First-principles data

At the DFT-LDA level, Hf₀.₅Zr₀.₅O₂ in the polar orthorhombic Pca2_1 structure with Y replacing 6.25% and Ti replacing 3.12% of the cations, charge-balanced by vacancies on 1.56% of the O sites (zero external stress, single Zr₁₅Hf₁₄Y₂TiO₆₃ SQS cell, concerted ferroelectric switching by O migration across the cation layers via Pbcm) (remark: the same calculation in r2SCAN+rVV10 missed its lab check; real films switch at far lower fields) shows a homogeneous-switching coercive field from the path's steepest slope, forward of 16.5 MV/cm and a backward intrinsic coercive field (maximum-slope estimate from the switching path) of 18.1 MV/cm.
At the r²SCAN+rVV10 level, a neutral Be atom on Al's site in clean AlN (101̄0) facet (A = 1.23 nm² per surface cell) (remark: a carrier lies partly on the slab's underside; includes a rearrangement of the surface) shows a Bader charge of the Be atom (in the second atomic layer) of 1.73 e and a Bader charge of the Be atom (in the fourth atomic layer) of 1.73 e.
According to transition-state theory on r²SCAN+rVV10 (no better than guessing on published processes), the initial uptake of bis(acetylacetonato)dicarbonylruthenium after the inhibitor (dimethylamino)trimethylsilane (100 Pa; a layer with a one-molecule gap in each cell wherever it stays, which leaves SiOCH with none) on bare Ru(0001) versus methylated amorphous SiO2 (a model of SiOCH), with 2.8 Si-CH3 and 1.4 OH per nm² (precursor at 10 Pa) (remark: this method missed its lab check on sticking probabilities; first steps on ideal surfaces, not a film's selectivity; one patch of a glass that a learned potential made; the limits are for a further step that takes 1 s or no time; the slab may have a lower form; this approach missed its lab check on selectivity; uptake on Ru(0001) may be too high) has a lower limit of log10 of the uptake-rate ratio Ru(0001)/SiOCH at 150 °C of 10.5 and an upper bound of log_10(r_Ru(0001)/r_SiOCH), r = uptake rate, at 150 °C of 12.1.
At the DFT (PBEsol) level, the asymmetric 50.1° grain boundary (2 -3 0)/(-2 8 -7) (Σ39) in CsCl-type IrAl (remark: not checked against measurements) shows an E_GB of 1.59 J/m^2.
At the r2SCAN meta-GGA level, a Ga-on-Al substitution in zinc-blende AlP (F4̄3m, no. 216) (charge state q = 0) shows an off-center displacement of Ga of 0.00 angstrom.
At the r2SCAN meta-GGA level, a Zn atom (bonded to 5 O; 2.34 Å from the defect) at an O vacancy holding two H (charge +2; as one H on metal and a hydroxyl; the missing O was bonded to 2 In, 1 Ga and 1 Zn; nearest metals In at 2.1 Å, Zn at 2.2 Å, In at 2.2 Å, Ga at 2.4 Å and Ga at 3.7 Å) in amorphous In-Ga-Zn oxide (In:Ga:Zn = 10:1:1) (remark: not checked against measurements; a learned potential made the glass; without the cell's charged background, about 0.2 eV higher per unit of positive charge; with the core hole its sign may differ) shows a Zn 1s BE shift (initial state only) vs. mean Zn BE of the defect-free film of -0.35 eV and a change in the atom's initial-state Zn 1s binding energy on introducing the defect of 0.14 eV.
According to r2SCAN meta-GGA, a Ge-on-Be substitution in bromellite (BeO) (charge state q = 0) has an off-center displacement of Ge of 0.10 angstrom.
According to r²SCAN with semicore states, an O atom (bonded to 2 In and 1 Zn at 1.99 to 2.05 Å) in amorphous InGaZnO₄ with a low mass density of 5.24 g cm⁻³ (defect-free quenched configuration #1) (remark: such values missed their lab check; a learned potential made the glass) has an electric quadrupole coupling constant C_Q of the O-17 nucleus of 4.96 MHz.
At the HSE06 on r²SCAN+rVV10 geometries level, wz-GaN:Mg,Hf with 25% Mg and 25% Hf as percentages of all cation sites (cell relaxed to zero stress, single Ga₂₄Mg₁₂Hf₁₂N₄₈ SQS, all units switched together via the layered hexagonal phase) (remark: not checked against measurements) shows a polarization switching barrier of 121.8 meV per formula unit.
According to PBEsol (partly with r²SCAN force constants) + T-matrix and Boltzmann transport, a Cl-on-N substitution in GaN (q = +2, without phonon-carrier scattering, orientational average) (remark: the same calculation in r2SCAN missed its lab check on dopants that give free carriers; the defect's scattering is probably a little low) has a k_L (300 K, defect conc. 1e17 cm⁻³) of 224 W/(m·K), a 300 K lattice thermal conductivity at a defect density of 1E18 cm-3 of 221 W/(m·K), a k_L (300 K, defect conc. 1e19 cm⁻³) of 194 W/(m·K), a lattice thermal conductivity (LTC) with 1 × 10^20 defects/cm^3 at T = 300 K of 114 W/(m·K) and a κ_L at 300 K with 1 × 10²¹ defects/cm³ of 47.5 W/(m·K).
According to transition-state theory on r²SCAN+rVV10, the reaction [C3H9OSi]* + Hf(NMe2)4 → NMe2* + [C3H9OSi]Hf(NMe2)3* (Hf(NMe2)4 = tetrakis(dimethylamido)hafnium) at a full inhibitor layer of methoxytrimethylsilane (bound by SiMe3(OMe) → SiC4H11O* + ½ H2; 2.5 per nm²) on Ru(0001) (clean surface) (1.57 nm² supercell, gas pressure 10 Pa) (remark: not checked against measurements; from a constrained structure, not a true saddle; the product can fall back, so it assumes a further step that takes 1 s; with estimated vibrations) has a log10(net TOF / s⁻¹) at 150 °C, without competing reactions of -21.1, a log10(net TOF / s⁻¹) at 250 °C, without competing reactions of -20.9 and a log10(net TOF / s⁻¹) at 350 °C, without competing reactions of -20.7.
According to transition-state theory on optB88-vdW//r²SCAN+rVV10, the reaction [C5H7O2]* + TiCl4 → Cl* + [C5H7O2]TiCl3 at a full inhibitor layer of acetylacetone (enol) (bound by Hacac + NH2* → C5H7O2* + NH3; 3.4 per nm²), less one molecule per cell, on a-Si₃N₄ with 4.3 NH₂/nm² and 4.3 NH/nm² (1.16 nm² supercell, gas pressure 10 Pa) (remark: not checked against measurements; its edge-sharing tetrahedra may be unusually reactive; one patch of a glass that a learned potential made; the slab has a lower form; with estimated vibrations) has a log10 k_fwd (k_fwd in s⁻¹, adsorbed reactant) at 250 °C of -12.1.
According to PBEsol with spin–orbit coupling + Landauer transport, B at the Σ3 (111)[11̄0] symmetric tilt grain boundary in bcc W (interstitial solute, 2.87×10¹⁴ atoms/cm²) (remark: the same calculation in r2SCAN missed its lab check on pure metals' clean boundaries; may not be converged) has a solute contribution to the specific grain boundary resistance of -0.090 fΩ m², a specific resistance of 1.36 fΩ m², an average probability of electron reflection of 51.8 % and a Landauer conductance per unit area of 0.3819 ×10¹⁵ S/m².
According to ωB97M-V//r²SCAN+rVV10, the reaction O-H* + HfCp2Me2 → O-Hf(C5H5)2Me* + CH4 (HfCp2Me2 = bis(cyclopentadienyl)dimethylhafnium) on amorphous Al2O3 with 7.2 OH per nm² (1.11 nm² cell) (remark: r2SCAN+rVV10 missed its lab check on barriers; includes a surface proton's move; one patch of a glass that a learned potential made; the slab has a lower form) has an energy barrier with respect to the adsorbed state of 0.43 eV.
At the LAK ΔSCF on r²SCAN geometries level, a random atom in amorphous In-Ga-Zn-O (In:Ga:Zn = 2:3:1) (in the absence of defects) (remark: not checked against measurements; a learned potential made the glass) shows a highest In 3d core-level shift among 4 sites, relative to the mean In 3d binding energy of the defect-free film of 0.15 eV, a 1σ width of the In 3d core-level shift (CLS) distribution for 4 sites of 0.37 eV, an average O 1s binding energy shift of 16 sites with respect to the O average in the defect-free film of 0.05 eV, an O 1s binding energy minus its mean over O atoms in the defect-free film, lowest of 16 sites of -0.74 eV, a highest O 1s core-level shift among 16 sites, relative to the mean O 1s binding energy of the defect-free film of 0.66 eV and a 1σ width of the O 1s core-level shift (CLS) distribution for 16 sites of 0.42 eV.
At the LAK on r²SCAN geometries level, a Ga atom (bonded to 4 O at 1.82 to 1.87 Å) (the higher in coupling of 2 such) in amorphous In-Ga-Zn-O (In:Ga:Zn = 2:2:1) (defect-free quenched configuration #8) (remark: such values missed their lab check; a learned potential made the glass) shows a ⁷¹Ga quadrupolar coupling constant C_Q of 19.4 MHz.
According to r2SCAN meta-GGA, InP (F4̄3m, no. 216) (uniaxial tension along [100] superimposed on a constant hydrostatic pressure of 8 GPa, other stress components relaxed, stress and strain relative to the hydrostatic state) has a lateral strain in the [010] direction at 15% elongation of -5.2 % and a lateral strain in the [010] direction at 17.5% elongation of -5.9 %.
At the RPBE//rev-vdW-DF2 level, the reaction Rh(cod)(Cp)* → Rh(cyclo[CH2CH2CHCHCH2CHCHCH])(Cp)* + H* on Rh(111) precovered with 3.8 NH per nm² (1.57 nm² cell, cod: 1,5-cyclooctadiene) (remark: it binds differently on the clean surface) shows a change in apparent activation energy relative to the clean surface, both measured from the gas phase of 0.34 eV.
According to RPBE on r²SCAN geometries, tin interstitial in amorphous TaC (largest-void insertion with ionic relaxation, mean of the per-site values) (remark: the same calculation in r2SCAN missed its lab check; a learned potential made the glass; the glass settled further at some sites; some hops don't start from their lowest state; single hops understate the barrier to diffusion) has a single-hop diffusion barrier, easiest hop of 2.19 eV and an E_sol at the saddle point of the easiest hop, referenced to bulk Sn of 3.70 eV.
At the r²SCAN with HSE06 band edges level, a Ga-on-Ta substitution in B-Ta₂O₅ (remark: the host's gap is unsure; the carriers probably lie mostly on the host's atoms) shows a (0/1-) acceptor level above the valence band of 0.85 eV, a (0/1-) acceptor level below the conduction band of 3.89 eV, a (1-/2-) double acceptor level above the valence band of 1.23 eV and a (1-/2-) double acceptor level below the conduction band of 3.51 eV.
At the HSE06-D3//r²SCAN+rVV10 level, EtOH adsorbed on amorphous SiO2 with 4.1 Si-CH3 per nm² (undissociated, 0.69 molecules/nm²) (remark: not checked against measurements; one small patch, and a learned potential made the glass) shows an adsorption energy (negative if bound) of -0.53 eV.
According to optB88-vdW//rev-vdW-DF2, the reaction Ti(CH3)(Cp)* → Ti(Cp)* + CH3* on N/Ti-terminated TiN(100) (remark: this method puts whole depositions too far uphill) has a reaction energy relative to isolated adsorbed species, without coadsorbate interactions of 1.13 eV.
According to transition-state theory on optB88-vdW//r²SCAN+rVV10, the reaction HfCl4 → HfCl3* + Cl* at a full inhibitor layer of aniline (bound by aniline + OH* → C6H6N* + H2O; 3.6 per nm²) on wurtzite CoO(0001) with 5.7 bridging OH per nm² (a model of native cobalt oxide) (1.40 nm² supercell, gas pressure 10 Pa) (remark: not checked against measurements; from a constrained structure, not a true saddle; other bonds change too; the constraint may raise the top; this method nearly closes the oxide's gap; with estimated vibrations) has a decadic logarithm of the reverse reaction rate constant, k in s⁻¹, at 250 °C of 3.1.
According to HSE06 hybrid DFT, ZrO₂ in the polar orthorhombic Pca2_1 structure with Gd replacing 6.25% and Sc replacing 6.25% of the cations, charge-balanced by vacancies on 3.12% of the O sites (σ = 0, Zr₂₈Gd₂Sc₂O₆₂ SQS (one configuration), monodomain, direction 1 = longest axis, direction 3 = +P defined from the fluorite structure) (remark: not checked against measurements; a more distorted form of the stress-free polar phase is lower) has an e33 of -0.91 C/m², an e31 of -1.00 C/m², an e32 of -1.47 C/m², an e15 of -0.09 C/m² and an e24 of 0.64 C/m².